First-principles data

1. reaction Ru(tmm)* + O* → Ru* + CH2C(CH2)CH2O* on Ru(0001), tmm: trimethylenemethane: harmonic transition-state theory on rev-vdW-DF2 (remark: this method missed its lab check on barriers; the saddle is only one stage's, and another may be higher; a much lower path may exist; DFT didn't follow the whole path) log10 of the forward rate constant in s⁻¹ (200 °C, per site at unit coverages) -9.3, log10 of the forward rate constant in s⁻¹ (300 °C, per site at unit coverages) -5.4, log10 of the forward rate constant in s⁻¹ (400 °C, per site at unit coverages) -2.6, log10 of the backward rate constant in s⁻¹ (300 °C, per site at unit coverages) 3.0
2. surface reaction TiF4* + AlI2* → AlFI2* + TiF3* on the Al-terminated γ-TiAl(110) surface: harmonic transition-state theory on RPBE//rev-vdW-DF2 log10 of the forward rate constant in s⁻¹ (200 °C, per site at unit coverages) 6.1, log10 of the forward rate constant in s⁻¹ (300 °C, per site at unit coverages) 7.3, log10 of the forward rate constant in s⁻¹ (400 °C, per site at unit coverages) 8.2
3. surface reaction Pt(CH3)3_ads → Pt(CH3)2_ads + CH3_ads over Pt(111): harmonic transition-state theory on rev-vdW-DF2 (remark: this method missed its lab check on barriers) log10 of the forward rate constant in s⁻¹ (200 °C) 6.1, log10 of the forward rate constant in s⁻¹ (300 °C) 7.2, log10 of the forward rate constant in s⁻¹ (400 °C) 8.0, log10 of the backward rate constant in s⁻¹ (300 °C, per site at unit coverages) 4.1
4. bond scission of adsorbed SiHCl that gives SiCl* and H* on iridium (111): harmonic transition-state theory on RPBE//rev-vdW-DF2 (remark: the saddle is mainly another motion than the bond's breaking) log10 of the forward rate constant in s⁻¹ (200 °C) 12.8, log10 of the forward rate constant in s⁻¹ (300 °C) 12.8, log10 of the forward rate constant in s⁻¹ (400 °C) 12.8, log10 of the backward rate constant in s⁻¹ (300 °C, per site at unit coverages) 4.5
5. *AlH → *Al + *H on the mixed Al/Rh-terminated RhAl(110) surface: harmonic transition-state theory on rev-vdW-DF2 (remark: this method missed its lab check on barriers) log10 of the forward rate constant in s⁻¹ (200 °C) 9.8, log10 of the forward rate constant in s⁻¹ (300 °C) 10.4, log10 of the forward rate constant in s⁻¹ (400 °C) 10.8, log10 of the backward rate constant in s⁻¹ (300 °C, per site at unit coverages) 10.1
6. the reaction AlI3* + NiCl2* → AlClI3* + NiCl* on Al/Ni-terminated NiAl(110): harmonic transition-state theory on rev-vdW-DF2 (remark: this method missed its lab check on barriers; close to its periodic image, so may depend on the cell's size; only an estimate, as no saddle converged; further bonds break past the saddle) log10 of the forward rate constant in s⁻¹ (200 °C, per site at unit coverages) 8.5, log10 of the forward rate constant in s⁻¹ (300 °C, per site at unit coverages) 9.1, log10 of the forward rate constant in s⁻¹ (400 °C, per site at unit coverages) 9.5
7. surface reaction BF(ads) → B(ads) + F(ads) on Mo(110): harmonic transition-state theory on r2SCAN+rVV10//rev-vdW-DF2 (remark: the same calculation in rev-vdW-DF2 missed its lab check on barriers) log10 of the forward rate constant in s⁻¹ (200 °C) -3.1, log10 of the forward rate constant in s⁻¹ (300 °C) -0.3, log10 of the forward rate constant in s⁻¹ (400 °C) 1.6, log10 of the backward rate constant in s⁻¹ (300 °C, per site at unit coverages) 1.7
8. the reaction cyclo[C(CHCH2)CHCHCHCH]* → cyclo[C(CHCH)CHCHCHCH]* + H* on Al/Co-terminated CoAl(110): harmonic transition-state theory on RPBE//rev-vdW-DF2 log10 of the forward rate constant in s⁻¹ (200 °C) 9.9, log10 of the forward rate constant in s⁻¹ (300 °C) 10.5, log10 of the forward rate constant in s⁻¹ (400 °C) 10.9, log10 of the backward rate constant in s⁻¹ (300 °C, per site at unit coverages) 7.8
9. reaction Rh(CH3C(O)CHC(CH2)O)(cod)* → Rh(cod)* + CH3C(O)CHC(CH2)O* on Rh(211), cod: 1,5-cyclooctadiene: harmonic transition-state theory on RPBE//rev-vdW-DF2 log10 of the forward rate constant in s⁻¹ (200 °C) 5.1, log10 of the forward rate constant in s⁻¹ (300 °C) 6.5, log10 of the forward rate constant in s⁻¹ (400 °C) 7.5, log10 of the backward rate constant in s⁻¹ (300 °C, per site at unit coverages) -2.0
10. *SiHN(C(CH3)(NCH3))(CH3) → *Me-amd + *SiH on CoSi2(111) (Si-term.), Me-amd: N,N'-dimethylacetamidinate: harmonic transition-state theory on RPBE//rev-vdW-DF2 log10 of the forward rate constant in s⁻¹ (200 °C) 0.3, log10 of the forward rate constant in s⁻¹ (300 °C) 2.5, log10 of the forward rate constant in s⁻¹ (400 °C) 4.0, log10 of the backward rate constant in s⁻¹ (300 °C, per site at unit coverages) 1.2
11. the reaction AlH(N(CH3)3)* → AlH* + N(CH3)3* on Ni(111): harmonic transition-state theory on rev-vdW-DF2 (remark: this method missed its lab check on barriers; only an estimate, as no saddle converged; further bonds break past the saddle) log10 of the forward rate constant in s⁻¹ (200 °C) 1.9, log10 of the forward rate constant in s⁻¹ (300 °C) 4.0, log10 of the forward rate constant in s⁻¹ (400 °C) 5.6, log10 of the backward rate constant in s⁻¹ (300 °C, per site at unit coverages) 5.5
12. surface reaction MoBr2_ads + H_ads → MoBr_ads + HBr_ads on Si-terminated Mo3Si(110): harmonic transition-state theory on rev-vdW-DF2 (remark: this method missed its lab check on barriers) log10 of the forward rate constant in s⁻¹ (200 °C, per site at unit coverages) 0.3, log10 of the forward rate constant in s⁻¹ (300 °C, per site at unit coverages) 2.7, log10 of the forward rate constant in s⁻¹ (400 °C, per site at unit coverages) 4.3, log10 of the backward rate constant in s⁻¹ (300 °C, per site at unit coverages) 12.6